Crystal & Space group & Functional & Result \\
\hline
AgAs2In3Se2 & #115 & Boltzmann equation in r2SCAN+rVV10 & wave-like tunneling fraction of the lattice thermal conductivity at 300 K from r2SCAN with van der Waals corrections 5.32 %; average frequency-normalised phonon broadening at 300 K from r2SCAN including dispersion interactions 3.0 % \\
scandium(III) sulfide & #70 & Boltzmann equation in r2SCAN+rVV10 & wave-like tunneling fraction of the lattice thermal conductivity at 300 K from r2SCAN with van der Waals corrections 6.41 %; max-to-min anisotropy ratio of the phonon thermal conductivity at 300 K from r²SCAN BTE calculations 1.08; lattice thermal conductivity along the least conductive direction at 300 K (BTE, r2SCAN) 5.65 W/(m·K); average frequency-normalised phonon broadening at 300 K from r2SCAN including dispersion interactions 1.1 %; isotropic average of the lattice thermal conductivity tensor at 300 K (Boltzmann transport, r2SCAN meta-GGA) 5.88 W/(m·K) \\
CuGaHg2Te4 & #121 & Boltzmann equation in r2SCAN+rVV10 & wave-like tunneling fraction of the lattice thermal conductivity at 300 K from r2SCAN with van der Waals corrections 6.18 %; average frequency-normalised phonon broadening at 300 K from r2SCAN including dispersion interactions 4.0 % \\
lanthanum oxyiodide & #129 & Boltzmann equation in r2SCAN+rVV10 & wave-like tunneling fraction of the lattice thermal conductivity at 300 K from r2SCAN with van der Waals corrections 1.05 %; κ_lat anisotropy (most conductive over least conductive direction) at T = 300 K in r2SCAN with a dispersion correction 7.42; lattice thermal conductivity along the least conductive direction at 300 K (dispersion-corrected r2SCAN) 1.15 W/(m·K); average frequency-normalised phonon broadening at 300 K from r2SCAN including dispersion interactions 1.55 %; mean phonon thermal conductivity κ_ph at 300 K from r2SCAN (van der Waals interactions included for layered and chain compounds) 6.06 W/(m·K) \\